First-principles data

When Nd6Mg23C [Fm-3m] is calculated with r2SCAN, the Vzz at the C nucleus is 0.00 ×10²¹ V/m².
We ran r2SCAN on Ca3Pd4Ga2 [C2/m] and found that its product of resistivity and electron mean free path along the least favourable axis is 35.1 ×10⁻¹⁶ Ω m².
When Mn2CoInC [P4/mmm] is calculated with r2SCAN, the mean atomic volume is 12.8 A^3/atom.
When ScMg4Pt15 [P4/mmm] is calculated with r2SCAN, the hyperbolic window width is 0.00 eV and the ⟨ε2^inter⟩ (800–2500 nm) is 34.